Calculated properties

Cs4CdNi3F12 (space group R-3m) was studied in PBE, where its density equals 4.96 g cm⁻³, its energy relative to competing phases equals 3 meV/atom and its cohesive energy equals 3.83 eV atom⁻¹.